DFT results

HSE06 gives Ge2ZrTiO6 (Pm) an average Ti-site bond length (6 nearest neighbors) of 2.021 Å.
r²SCAN+rVV10 gives TiTaSnS6 (titanium tantalum tin sulfide) (Cm) an average Ti-site bond length (6 nearest neighbors) of 2.452 Å.